r2SCAN + spin-orbit coupling run on orthorhombic ordered Cd0.5Zn0.5Se (Pmn2_1, #31), holes finished: Seebeck coefficient at 900 K and a carrier concentration of 1e+18 cm⁻³ = 652 μV/K, Seebeck coefficient at 900 K and a carrier concentration of 1e+19 cm⁻³ = 455 μV/K, Seebeck coefficient at 900 K and a carrier concentration of 1e+20 cm⁻³ = 267 μV/K, Seebeck coefficient at 900 K and a carrier concentration of 1e+21 cm⁻³ = 118 μV/K
HSE06 + spin-orbit coupling run on K2MgF4 (I4/mmm), electrons finished: Seebeck coefficient at 900 K and a carrier concentration of 1e+18 cm⁻³ = -562 μV/K, Seebeck coefficient at 900 K and a carrier concentration of 1e+19 cm⁻³ = -365 μV/K, Seebeck coefficient at 900 K and a carrier concentration of 1e+20 cm⁻³ = -179 μV/K
HSE06 + spin-orbit coupling run on trigonal Mg2Ga2Se5 (P-3m1, #164), electrons finished: Seebeck coefficient at 900 K and a carrier concentration of 1e+18 cm⁻³ = -411 μV/K, Seebeck coefficient at 900 K and a carrier concentration of 1e+19 cm⁻³ = -222 μV/K, Seebeck coefficient at 900 K and a carrier concentration of 1e+20 cm⁻³ = -82 μV/K
HSE06 + spin-orbit coupling run on monoclinic Ag2AuAlF6 (C2/m, #12), electrons finished: Seebeck coefficient at 900 K and a carrier concentration of 1e+18 cm⁻³ = -720 μV/K, Seebeck coefficient at 900 K and a carrier concentration of 1e+19 cm⁻³ = -522 μV/K, Seebeck coefficient at 900 K and a carrier concentration of 1e+20 cm⁻³ = -326 μV/K, Seebeck coefficient at 900 K and a carrier concentration of 1e+21 cm⁻³ = -142 μV/K
r2SCAN + spin-orbit coupling run on LiMgVO4 (Cmcm), electrons (remark: The electrons are so heavy that they may hop rather than move in bands, which the calculation assumes) finished: Seebeck coefficient at 900 K and a carrier concentration of 1e+18 cm⁻³ = -864 μV/K, Seebeck coefficient at 900 K and a carrier concentration of 1e+19 cm⁻³ = -665 μV/K, Seebeck coefficient at 900 K and a carrier concentration of 1e+20 cm⁻³ = -467 μV/K, Seebeck coefficient at 900 K and a carrier concentration of 1e+21 cm⁻³ = -272 μV/K
r2SCAN + spin-orbit coupling run on rhombohedral calcium metastannate (R-3, #148), electrons finished: Seebeck coefficient at 900 K and a carrier concentration of 1e+18 cm⁻³ = -518 μV/K, Seebeck coefficient at 900 K and a carrier concentration of 1e+19 cm⁻³ = -322 μV/K, Seebeck coefficient at 900 K and a carrier concentration of 1e+20 cm⁻³ = -144 μV/K
r2SCAN + spin-orbit coupling run on Al10Si2O19 (Pm), electrons finished: Seebeck coefficient at 900 K and a carrier concentration of 1e+18 cm⁻³ = -563 μV/K, Seebeck coefficient at 900 K and a carrier concentration of 1e+19 cm⁻³ = -365 μV/K, Seebeck coefficient at 900 K and a carrier concentration of 1e+20 cm⁻³ = -173 μV/K
HSE06 + spin-orbit coupling run on Zr2Ni2InBi (I-42d), holes finished: Seebeck coefficient at 900 K and a carrier concentration of 1e+18 cm⁻³ = -133 μV/K, Seebeck coefficient at 900 K and a carrier concentration of 1e+19 cm⁻³ = 1 μV/K, Seebeck coefficient at 900 K and a carrier concentration of 1e+20 cm⁻³ = 316 μV/K, Seebeck coefficient at 900 K and a carrier concentration of 1e+21 cm⁻³ = 160 μV/K
r2SCAN + spin-orbit coupling run on orthorhombic Ag2InF5 (Cmcm, #63), electrons finished: Seebeck coefficient at 900 K and a carrier concentration of 1e+18 cm⁻³ = -555 μV/K, Seebeck coefficient at 900 K and a carrier concentration of 1e+19 cm⁻³ = -358 μV/K, Seebeck coefficient at 900 K and a carrier concentration of 1e+20 cm⁻³ = -173 μV/K
r2SCAN + spin-orbit coupling run on rhombohedral ScAlCO (R-3m, #166), electrons (remark: The undoped crystal's own electrons and holes change the coefficient by 10 μV/K or more up to 10¹⁸ per cm³ at 600 K and up to 10¹⁹ at 900 K, and the second set's often at heavier doping and lower temperature too. Those values hang on the gap, and on giving electrons and holes the same relaxation time. r2SCAN usually makes a gap too narrow. HSE06 gives these bands a gap of 1.18 eV) finished: Seebeck coefficient at 900 K and a carrier concentration of 1e+18 cm⁻³ = -67 μV/K, Seebeck coefficient at 900 K and a carrier concentration of 1e+19 cm⁻³ = -332 μV/K, Seebeck coefficient at 900 K and a carrier concentration of 1e+20 cm⁻³ = -291 μV/K, Seebeck coefficient at 900 K and a carrier concentration of 1e+21 cm⁻³ = -110 μV/K
HSE06 + spin-orbit coupling run on monoclinic WO2(SeO3) (Cc, #9), holes finished: Seebeck coefficient at 900 K and a carrier concentration of 1e+18 cm⁻³ = 749 μV/K, Seebeck coefficient at 900 K and a carrier concentration of 1e+19 cm⁻³ = 551 μV/K, Seebeck coefficient at 900 K and a carrier concentration of 1e+20 cm⁻³ = 353 μV/K, Seebeck coefficient at 900 K and a carrier concentration of 1e+21 cm⁻³ = 160 μV/K
r2SCAN + spin-orbit coupling run on orthorhombic MgSiAsP (I2_12_12_1, #24), holes finished: Seebeck coefficient at 900 K and a carrier concentration of 1e+18 cm⁻³ = 724 μV/K, Seebeck coefficient at 900 K and a carrier concentration of 1e+19 cm⁻³ = 527 μV/K, Seebeck coefficient at 900 K and a carrier concentration of 1e+20 cm⁻³ = 336 μV/K, Seebeck coefficient at 900 K and a carrier concentration of 1e+21 cm⁻³ = 165 μV/K
r2SCAN + spin-orbit coupling run on RbReO4 (I41/a), electrons finished: Seebeck coefficient at 900 K and a carrier concentration of 1e+18 cm⁻³ = -810 μV/K, Seebeck coefficient at 900 K and a carrier concentration of 1e+19 cm⁻³ = -612 μV/K, Seebeck coefficient at 900 K and a carrier concentration of 1e+20 cm⁻³ = -414 μV/K, Seebeck coefficient at 900 K and a carrier concentration of 1e+21 cm⁻³ = -222 μV/K
r2SCAN + spin-orbit coupling run on cubic double perovskite Sr2MgTeO6, holes finished: Seebeck coefficient at 900 K and a carrier concentration of 1e+18 cm⁻³ = 839 μV/K, Seebeck coefficient at 900 K and a carrier concentration of 1e+19 cm⁻³ = 640 μV/K, Seebeck coefficient at 900 K and a carrier concentration of 1e+20 cm⁻³ = 442 μV/K, Seebeck coefficient at 900 K and a carrier concentration of 1e+21 cm⁻³ = 244 μV/K
r2SCAN + spin-orbit coupling run on orthorhombic divanadium pentoxide (Fdd2, #43), holes (remark: The holes are so heavy that they may hop rather than move in bands, which the calculation assumes) finished: Seebeck coefficient at 900 K and a carrier concentration of 1e+18 cm⁻³ = 867 μV/K, Seebeck coefficient at 900 K and a carrier concentration of 1e+19 cm⁻³ = 669 μV/K, Seebeck coefficient at 900 K and a carrier concentration of 1e+20 cm⁻³ = 470 μV/K, Seebeck coefficient at 900 K and a carrier concentration of 1e+21 cm⁻³ = 271 μV/K
r2SCAN + spin-orbit coupling run on tetragonal Hf2Pt2InSb (I-42d, #122), holes (remark: The undoped crystal's own electrons and holes change the coefficient by 10 μV/K or more up to 10¹⁸ per cm³ at 900 K, and the second set's often at heavier doping and lower temperature too. Those values hang on the gap, and on giving electrons and holes the same relaxation time. HSE06 gives these bands a gap of 1.10 eV) finished: Seebeck coefficient at 900 K and a carrier concentration of 1e+18 cm⁻³ = 302 μV/K, Seebeck coefficient at 900 K and a carrier concentration of 1e+19 cm⁻³ = 474 μV/K, Seebeck coefficient at 900 K and a carrier concentration of 1e+20 cm⁻³ = 288 μV/K, Seebeck coefficient at 900 K and a carrier concentration of 1e+21 cm⁻³ = 114 μV/K
r2SCAN + spin-orbit coupling run on Hf3O3N2 (Cm), electrons finished: Seebeck coefficient at 900 K and a carrier concentration of 1e+18 cm⁻³ = -700 μV/K, Seebeck coefficient at 900 K and a carrier concentration of 1e+19 cm⁻³ = -502 μV/K, Seebeck coefficient at 900 K and a carrier concentration of 1e+20 cm⁻³ = -304 μV/K, Seebeck coefficient at 900 K and a carrier concentration of 1e+21 cm⁻³ = -117 μV/K
HSE06 + spin-orbit coupling run on monoclinic HfSn(PO4)2 (C2/m, #12), holes finished: Seebeck coefficient at 900 K and a carrier concentration of 1e+18 cm⁻³ = 762 μV/K, Seebeck coefficient at 900 K and a carrier concentration of 1e+19 cm⁻³ = 563 μV/K, Seebeck coefficient at 900 K and a carrier concentration of 1e+20 cm⁻³ = 365 μV/K, Seebeck coefficient at 900 K and a carrier concentration of 1e+21 cm⁻³ = 170 μV/K
r2SCAN + spin-orbit coupling run on chalcopyrite Ga0.5Al0.5N, electrons finished: Seebeck coefficient at 900 K and a carrier concentration of 1e+18 cm⁻³ = -470 μV/K, Seebeck coefficient at 900 K and a carrier concentration of 1e+19 cm⁻³ = -276 μV/K, Seebeck coefficient at 900 K and a carrier concentration of 1e+20 cm⁻³ = -120 μV/K
HSE06 + spin-orbit coupling run on triclinic NbS2Br2 (P-1, #2), electrons finished: Seebeck coefficient at 900 K and a carrier concentration of 1e+18 cm⁻³ = -717 μV/K, Seebeck coefficient at 900 K and a carrier concentration of 1e+19 cm⁻³ = -518 μV/K, Seebeck coefficient at 900 K and a carrier concentration of 1e+20 cm⁻³ = -321 μV/K, Seebeck coefficient at 900 K and a carrier concentration of 1e+21 cm⁻³ = -131 μV/K
r2SCAN + spin-orbit coupling run on LaAuTeS (R-3m), electrons (remark: The undoped crystal's own electrons and holes change the coefficient by 10 μV/K or more up to 10¹⁹ per cm³ at 300 K, up to 10¹⁹ at 600 K and up to 10¹⁹ at 900 K, and the second set's often at heavier doping and lower temperature too. Those values hang on the gap, and on giving electrons and holes the same relaxation time. r2SCAN can close a real gap) finished: Seebeck coefficient at 900 K and a carrier concentration of 1e+18 cm⁻³ = -34 μV/K, Seebeck coefficient at 900 K and a carrier concentration of 1e+19 cm⁻³ = -48 μV/K, Seebeck coefficient at 900 K and a carrier concentration of 1e+20 cm⁻³ = -65 μV/K
r2SCAN + spin-orbit coupling run on Sr2GaTaO6 (I4/m), holes finished: Seebeck coefficient at 900 K and a carrier concentration of 1e+18 cm⁻³ = 841 μV/K, Seebeck coefficient at 900 K and a carrier concentration of 1e+19 cm⁻³ = 642 μV/K, Seebeck coefficient at 900 K and a carrier concentration of 1e+20 cm⁻³ = 444 μV/K, Seebeck coefficient at 900 K and a carrier concentration of 1e+21 cm⁻³ = 248 μV/K
HSE06 + spin-orbit coupling run on triclinic Te2O3F2 (P-1, #2), holes finished: Seebeck coefficient at 900 K and a carrier concentration of 1e+18 cm⁻³ = 788 μV/K, Seebeck coefficient at 900 K and a carrier concentration of 1e+19 cm⁻³ = 589 μV/K, Seebeck coefficient at 900 K and a carrier concentration of 1e+20 cm⁻³ = 391 μV/K, Seebeck coefficient at 900 K and a carrier concentration of 1e+21 cm⁻³ = 191 μV/K
HSE06 + spin-orbit coupling run on tetragonal AgHg2GaS4 (I-42m, #121), holes finished: Seebeck coefficient at 900 K and a carrier concentration of 1e+18 cm⁻³ = 751 μV/K, Seebeck coefficient at 900 K and a carrier concentration of 1e+19 cm⁻³ = 564 μV/K, Seebeck coefficient at 900 K and a carrier concentration of 1e+20 cm⁻³ = 367 μV/K, Seebeck coefficient at 900 K and a carrier concentration of 1e+21 cm⁻³ = 182 μV/K
HSE06 + spin-orbit coupling run on AgIn5Se4S4 (P-42m), electrons finished: Seebeck coefficient at 900 K and a carrier concentration of 1e+18 cm⁻³ = -422 μV/K, Seebeck coefficient at 900 K and a carrier concentration of 1e+19 cm⁻³ = -232 μV/K, Seebeck coefficient at 900 K and a carrier concentration of 1e+20 cm⁻³ = -87 μV/K
HSE06 + spin-orbit coupling run on monoclinic Cu2ZnSiTeS3 (Cm, #8), holes finished: Seebeck coefficient at 900 K and a carrier concentration of 1e+18 cm⁻³ = 725 μV/K, Seebeck coefficient at 900 K and a carrier concentration of 1e+19 cm⁻³ = 527 μV/K, Seebeck coefficient at 900 K and a carrier concentration of 1e+20 cm⁻³ = 329 μV/K, Seebeck coefficient at 900 K and a carrier concentration of 1e+21 cm⁻³ = 137 μV/K
HSE06 + spin-orbit coupling run on Ba5Sb4 (Cmce), electrons finished: Seebeck coefficient at 900 K and a carrier concentration of 1e+18 cm⁻³ = 63 μV/K, Seebeck coefficient at 900 K and a carrier concentration of 1e+19 cm⁻³ = -294 μV/K, Seebeck coefficient at 900 K and a carrier concentration of 1e+20 cm⁻³ = -365 μV/K, Seebeck coefficient at 900 K and a carrier concentration of 1e+21 cm⁻³ = -166 μV/K
HSE06 + spin-orbit coupling run on tetragonal CuBO2 (I-42d, #122), holes (remark: The holes are so heavy that they may hop rather than move in bands, which the calculation assumes) finished: Seebeck coefficient at 900 K and a carrier concentration of 1e+18 cm⁻³ = 921 μV/K, Seebeck coefficient at 900 K and a carrier concentration of 1e+19 cm⁻³ = 723 μV/K, Seebeck coefficient at 900 K and a carrier concentration of 1e+20 cm⁻³ = 524 μV/K, Seebeck coefficient at 900 K and a carrier concentration of 1e+21 cm⁻³ = 326 μV/K
r2SCAN + spin-orbit coupling run on Li2ZnGeO4 (Pmn21), electrons finished: Seebeck coefficient at 900 K and a carrier concentration of 1e+18 cm⁻³ = -519 μV/K, Seebeck coefficient at 900 K and a carrier concentration of 1e+19 cm⁻³ = -323 μV/K, Seebeck coefficient at 900 K and a carrier concentration of 1e+20 cm⁻³ = -145 μV/K
r2SCAN + spin-orbit coupling run on Ca2Mg5Si8O22F2 (C2/m), holes finished: Seebeck coefficient at 900 K and a carrier concentration of 1e+18 cm⁻³ = 776 μV/K, Seebeck coefficient at 900 K and a carrier concentration of 1e+19 cm⁻³ = 578 μV/K, Seebeck coefficient at 900 K and a carrier concentration of 1e+20 cm⁻³ = 380 μV/K, Seebeck coefficient at 900 K and a carrier concentration of 1e+21 cm⁻³ = 182 μV/K
HSE06 + spin-orbit coupling run on monoclinic CaSn(AsO4)2 (C2/m, #12), electrons finished: Seebeck coefficient at 900 K and a carrier concentration of 1e+18 cm⁻³ = -539 μV/K, Seebeck coefficient at 900 K and a carrier concentration of 1e+19 cm⁻³ = -342 μV/K, Seebeck coefficient at 900 K and a carrier concentration of 1e+20 cm⁻³ = -160 μV/K
r2SCAN + spin-orbit coupling run on LiCaAlN2 (P21/c), holes finished: Seebeck coefficient at 900 K and a carrier concentration of 1e+18 cm⁻³ = 825 μV/K, Seebeck coefficient at 900 K and a carrier concentration of 1e+19 cm⁻³ = 627 μV/K, Seebeck coefficient at 900 K and a carrier concentration of 1e+20 cm⁻³ = 429 μV/K, Seebeck coefficient at 900 K and a carrier concentration of 1e+21 cm⁻³ = 235 μV/K